First-principles data

- Sr4Zr3O10 (I4/mmm), +3% uniaxial strain along [100]: M05-2X calculated smallest direct gap 8.402 eV